DFT results

Crystal, Space group, System, observed, Theory, Remark, Result
AuCuFe2O4, P-6m2, in the AgCuFe2O4 lattice, -, LDA+U, "doubtful: a control may not isolate what it is meant to, or may not be quite as described", magnetization M 1.2 μB/atom
ZnAl2B6, P6_3/mmc, -, -, LDA, -, average DOS within approximately ±0.4 eV of the Fermi level 0.119 states/eV per atom
HfCuIr2Co2Al2, P-4m2, +3% biaxial strain in the (001) plane, -, r²SCAN, -, average DOS within approximately ±0.2 eV of the Fermi level 0.361 states/eV per atom; mean biaxial stress (tension positive) 8.679 GPa
Zr8V, I4/mmm, -, -, HSE06, not the ground state; doubtful, volume 22 A^3/atom
GaAlBSb3, Cc, ordered P1 structure with 71% unlike-atom pairs, -, r²SCAN, -, harmonic average of the effective mass of holes over crystal directions 0.162 m0; ΔE vs. Cm order -17.86 meV atom⁻¹
C22H15Br2O6P, P1, -, -, PBEsol+D3(BJ), -, calculated smallest direct gap 3.110 eV
MgTiO3, R32, ordered R32 structure with 12% unlike-atom pairs, "MgTiO3 (R-3): formation enthalpy = -1576.2 kJ/mol, or -3.2672 eV/atom", r²SCAN, -, formation energy per atom -3.1 eV per atom
LiH2OCl, Pmma, -, -, HSE06, -, calculated electronic band gap 6.8 eV
LiClF6, R-3, -, -, HSE06, -, theoretical density 2.237 g/cm^3; mean nearest-neighbor separation 1.815 Å; unit-cell parameter a 8.703 Å; lattice parameter c 5.309 Å; mean Li-site bond distance (CN = 12) 2.747 Å
Ba2CuH6, I4/mmm, -, -, rVV10, -, average DOS within approximately ±0.2 eV of the Fermi level 0.158 states/eV per atom
Ba2TiTaO6, Fm-3m, -, -, r²SCAN, -, volume 13 A^3/atom
Ba2FePbO6, Fm-3m, at 12 GPa, -, PBEsol+U, not the ground state, magnetization M 0.4 μB/atom
Nb5Cd, Cmmm, -, -, HSE06, -, θ_D from elastic constants 317.3 K
WCo3, Pm-3n, -, -, PBEsol, -, stiffness matrix element C44 46.36 GPa; largest local magnetic moment (spin contribution) 0.963 Bohr magnetons; VRH Poisson's ratio 0.378; v_L (polycrystal) 5.427 km/s; polycrystalline transverse sound velocity 2.403 km/s; θ_D from elastic constants 356.3 K
SrBi2O4, C2/m, "(100) biaxial strain, ε = -3%", -, DSH, -, calculated smallest direct gap 4.972 eV
Co3AgSn3, Cm, -, -, PET-OMat-S (machine-learned potential), without LO-TO splitting, top zone-centre optical mode 248 cm-1
SrMoF6, Fm-3m, -, -, WC, -, bulk elastic modulus 55 GPa
Ag5Au2, C2/m, "(100) biaxial strain, ε = +1%", -, PBEsol, -, average DOS within approximately ±0.2 eV of the Fermi level 0.265 states/eV per atom; ΔE vs. the undeformed cell 1.193 meV atom⁻¹; mean biaxial stress (tension positive) 1.150 GPa
CdBH5, C2/c, "(001) biaxial strain, ε = -1.5%", -, LDA, -, harmonic average of the effective mass of holes over crystal directions 0.959 m0
NbTa4Mo, C2/m, in the NbW4Mo lattice, -, PBEsol, -, θ_D from elastic constants 296.8 K
Mg2SiTe4, I-42m, -, -, r²SCAN, -, volume 35 A^3/atom
MnPd4Au, P-1, -, -, PBEsol, -, magnetization M 0.0 μB/atom
LaMg5, F-43m, -, -, HSE06, -, average DOS within approximately ±0.2 eV of the Fermi level 0.470 states/eV per atom
Fe6AlGaSi4, P6/mmm, -, -, PBEsol+DMFT, -, maximum dynamically screened moment of a d shell in the paramagnetic state 1.058 Bohr magnetons; largest unscreened (instantaneous) d-shell local moment 1.926 Bohr magnetons; quasiparticle mass enhancement 2.638